Computed values

| crystal | case | functional | remark | Bader charge on the reacting Zn atom in the transition state [e] | Bader charge on the reacting O atom in the transition state [e] | Bader charge on the reacting Mo atom in the transition state [e] | Bader charge on the reacting Cl atom in the transition state [e] |
|---|---|---|---|---|---|---|---|
| hydroxylated (0001) surface of wurtzite ZnO with 5.6 bridging OH groups per nm² | reaction MoO2Cl2 → MoO2Cl* + Cl* at a full inhibitor layer of (dimethylamino)trimethylsilane (bound by SiMe3(NMe2) + H* → SiC3H9* + C2H7N; 2.8 per nm²), less one molecule per cell,, 1.44 nm² cell | r2SCAN+rVV10 | the polar slab has an unscreened field | 1.31 | -1.24 | 2.65 | -0.72 |